Compound; Method; Average linear thermal expansion coefficient from 300 to 800 K [×10⁻⁶ K⁻¹]
zircon-type VHoO4; PET-OMat corrected by r²SCAN; 6.3